formula  theory  remark  result
hexagonal Nb4AlC3(0001) on a hexagonal AlN(0001)A substrate  r²SCAN+rVV10  this method failed a lab check: work of separation  work of separation (WoS) 4.01 J/m²
hexagonal close-packed Os(0001) on a TiSi2(111) (Fddd) substrate, coincidence cell 2  r²SCAN+rVV10  -  work of separation (WoS) 4.21 J/m²; shortest film–substrate distance 2.28 Å; work function of Os minus that of TiSi2 0.908 eV
Ta(110) on YTaO4(010) (M′-fergusonite structure)  r²SCAN+rVV10  this method failed a lab check: a work of adhesion's change between two substrates  interfacial cleavage energy 1.72 J/m²; work of adhesion (capped at twice the metal surface energy) 1.72 J/m²; Young–Dupré contact angle 113 deg
P63mc GaN(11-20) on F-43m AlAs(110)  r²SCAN+rVV10  -  work of separation (WoS) 1.27 J/m²; shortest film–substrate distance 1.85 Å; interfacial dipole -0.223 eV
P42/mnm TiO2(101) on Pmmn CrSBr(001)  r²SCAN+rVV10  -  work of separation (WoS) 0.330 J/m²; shortest film–substrate distance 3.11 Å; interfacial dipole 0.718 eV
cubic NaBr(110) on a tetragonal CdSiAs2(101) substrate  r²SCAN+rVV10  -  work of separation (WoS) 0.400 J/m²; shortest film–substrate distance 2.75 Å; interfacial dipole -0.388 eV
cubic YP(100) on a cubic CdS(110) substrate  r²SCAN+rVV10  this method failed a lab check: work of separation  work of separation (WoS) 1.02 J/m²
P-4m2 InGaAs2(100) [zincblende (110)] on P4mm PbTiO3(100)  r²SCAN+rVV10  -  work of separation (WoS) 0.677 J/m²; shortest film–substrate distance 2.21 Å; interfacial dipole 0.384 eV
Fm-3m NaBr(110) on R-3m RbHoSe2(10-14), fit 3  r²SCAN+rVV10  -  work of separation (WoS) 0.470 J/m²; shortest film–substrate distance 2.93 Å; interfacial dipole 0.0481 eV
hexagonal MoSe2(0001) on a tetragonal CdZnTe2(100) [zincblende (110)] substrate  r²SCAN+rVV10  -  work of separation (WoS) 0.220 J/m²; shortest film–substrate distance 3.51 Å; interfacial dipole 0.0208 eV
P42/mnm MgF2(100) on R-3 ZnSnF6(01-12), fit 2  r²SCAN+rVV10  -  work of separation (WoS) 0.601 J/m²; shortest film–substrate distance 1.90 Å; interfacial dipole -0.835 eV
cubic LiCl(100) on an orthorhombic Si2CN4(100) substrate  r²SCAN+rVV10  -  work of separation (WoS) 0.430 J/m²; shortest film–substrate distance 1.94 Å; interfacial dipole -1.14 eV